DFT results

r2SCAN ΔSCF on r2SCAN+rVV10 geometries predicts that a surface Si atom (bonded to 3 Si, and to Cl of the adsorbate; 0.4 Å below the adsorbate-free surface's top heavy atom; one of 2 alike) beside intact adsorbed TaCl5 on bare Si(100) p(2×2) surface with tilted dimers (coverage 0.85 per nm²) (remark: its lab check passed, but had no case like this; partly dissociated, with a bond stretched by over 18%; at best metastable, as a reacted form is lower) has a core-level Si 2p3/2 binding energy (from the vacuum level of the adsorbate-free surface, calibrated to one measured line) of 105.04 eV, a core-level Si 2p3/2 binding-energy shift (relative to the substrate's own line) of 0.80 eV, an initial-state part of the Si 2p3/2 shift (relative to the substrate's own line) of 0.78 eV and a final-state (screening) part of the Si 2p3/2 shift (relative to the substrate's own line) of 0.02 eV. r2SCAN ΔSCF on r2SCAN+rVV10 geometries gives a surface Si atom (bonded to 3 O, and to C of the adsorbate; 1.4 Å below the adsorbate-free surface's top heavy atom) beside reacted GaEt3 (split into C4H10Ga (on O) and C2H5 (on Si)) on dehydrated amorphous SiO2 with strained, exposed Si sites and 1.4 free OH/nm² (coverage 0.69 per nm²) (remark: its lab check passed, but had no case like this; one small patch, and a learned potential made the glass; the surface is metastable, as it has a lower form; other products may be lower) a core-level Si 2p3/2 binding energy (from the vacuum level of the adsorbate-free surface, calibrated to one measured line) of 108.17 eV, a core-level Si 2p3/2 binding-energy shift (relative to the substrate's own line) of -0.64 eV, an initial-state part of the Si 2p3/2 shift (relative to the substrate's own line) of -0.51 eV and a final-state (screening) part of the Si 2p3/2 shift (relative to the substrate's own line) of -0.13 eV.